Calculated properties

At the r2SCAN+rVV10 level, SiMe3(NHSiMe3) adsorbed on bare cubic TaN(100), distorted (coverage 0.65 per nm², intact) (remark: the thin slab distorts; the surface is metastable, as it has a lower form; at best metastable, as a reacted form is lower in r2SCAN+rVV10) shows a shortest bond from adsorbate C to surface Ta of 2.68 Å, a shortest bond from adsorbate N to surface Ta of 2.50 Å, a shortest bond from adsorbate H to surface Ta of 2.30 Å, a largest change in Si-N bond length on adsorption of 0.072 Å, a largest change in N-H bond length on adsorption of 0.018 Å and a largest change in C-H bond length on adsorption of 0.010 Å.